Calculations on the reaction O-H* + HfCl4 → O-HfCl3* + HCl at a full inhibitor layer of methanesulfonic acid (bound by MeSO3H + OH* → CH3SO3* + H2O; 3.4 per nm²) on a-SiO2 with a surface OH coverage of 4.1 per nm² (surface cell area 1.45 nm², p = 10 Pa) with transition-state theory on HSE06-D3(BJ)//r2SCAN+rVV10 (remark: not checked against measurements; one patch of a glass that a learned potential made; the slab has a lower form; with estimated vibrations) yield a base-10 logarithm of the unimolecular rate constant from the adsorbed state in s⁻¹ at 250 °C of -3.7.

With transition-state theory on HSE06-D3(BJ)//r2SCAN+rVV10, we obtain for the reaction N-[C4H8O]* + Mo(NtBu)2(NMe2)2 → N-Mo(NtBu)2(NMe2)* + [C4H8O]NMe2* (Mo(NtBu)2(NMe2)2 = bis(tert-butylimido)bis(dimethylamido)molybdenum) at a full inhibitor layer of butanal (bound by butanal → C4H8O*; 0.9 per nm²) on amorphous Si3N4, surface groups: 4.3 NH2/nm² + 4.3 NH/nm² (surface cell area 1.16 nm², p = 10 Pa) (remark: not checked against measurements; crowded by its periodic images; from a constrained structure, not a true saddle; its edge-sharing tetrahedra may be unusually reactive; one patch of a glass that a learned potential made; the slab has a lower form; with estimated vibrations) a base-10 logarithm of the unimolecular rate constant from the adsorbed state in s⁻¹ at 250 °C of -42.0.